Computed values

film of NaMgF$_{3}$(001) on BiFeO$_{3}$(11$\bar{2}$0) by r²SCAN+rVV10 -> work of separation 1.73 J/m², shortest distance across 1.99 Å, interface dipole -0.835 eV
film of MgCl$_{2}$(0001) on ThS$_{2}$(001) by r²SCAN+rVV10 -> work of separation 0.214 J/m², shortest distance across 3.22 Å, interface dipole -0.399 eV
film of K(100) on ThP(100) by r²SCAN+rVV10 -> work of separation 0.390 J/m², shortest distance across 3.22 Å, contact potential -0.657 eV
film of PbI$_{2}$(0001) [4H polytype] on InSe(0001) (P6$_{3}$/mmc), coincidence cell 2 by r²SCAN+rVV10 -> work of separation 0.171 J/m², shortest distance across 3.69 Å, interface dipole -0.0621 eV